GGA-PBEsol predicts that rhombohedral ordered RuSn0.25Si0.75 in R3, #146 (remark: doubtful: the gap is so narrow that the bands may be crossed or inverted) has a computed VBM–CBM gap of 0.04 eV.
PBEsol+D3(BJ) gives orthorhombic ordered Sn0.5Si0.5O2 in Cmmm, #65 a computed VBM–CBM gap of 2.10 eV.
vdW-DF-cx gives InGaS2 in P63mc a computed VBM–CBM gap of 1.06 eV.
GGA-PBEsol predicts that rhombohedral Co2PdNi2 in R-3m, #166 (under biaxial strain of +1% in the (0001) plane) has a computed VBM–CBM gap of 0.00 eV.
GGA-PBEsol predicts that hexagonal TaN in P6_3/mmc, #194 (under biaxial strain of -1.5% in the (11-20) plane) has a computed VBM–CBM gap of 0.00 eV. In experiments on unstrained TaN (ε, hexagonal B35), the band gap is 0 eV (a metal, no gap).
GGA-PBEsol predicts that B2 CoAl in Pm-3m (+1% biaxial strain in the (110) plane) has a computed VBM–CBM gap of 0.00 eV. When unstrained CoAl (Pm-3m) is measured, the band gap is 0 eV (metallic, no gap).
BLYP gives tetragonal Ba8P4OH2 in I4/mmm, #139 a computed VBM–CBM gap of 0.66 eV.
GGA-PBE predicts that GeS in Cmcm has a computed VBM–CBM gap of 0.40 eV. Experimentally, GeS (orthorhombic) has a band gap of 1.6 eV (indirect).
PBEsol0 gives trigonal ordered Si0.5Ge0.5 in P3m1, #156 ([1-100] axis strained by -1.5%, remaining dimensions unchanged) a computed VBM–CBM gap of 1.55 eV. In experiments on Si0.5Ge0.5 (alloy, amorphous), the optical gap is 1.43 eV (film, hydrogenated a-Si,Ge:H, about 50 at.% Ge, magnetron sputtered, Tauc plot).
GW (G0W0 from PBE) gives wurtzite AlSb (under biaxial strain of +1.6% in the (0001) plane) a computed VBM–CBM gap of 1.21 eV. Measurements on unstrained AlSb (F-43m) find a band gap of 1.58 eV (indirect).
revTPSS predicts that rock salt BaS in Fm-3m, #225 (under 1 GPa) has a computed VBM–CBM gap of 2.21 eV. In the lab, BaS (rock salt, Fm-3m) at ambient pressure shows a band gap of 3.8 eV (indirect).
HSE06@PBE predicts that trigonal ordered MoS1.5Te0.5 in P-3m1, #164 (P3m1 ordered phase, 5% dissimilar pairs) has a computed VBM–CBM gap of 0.52 eV.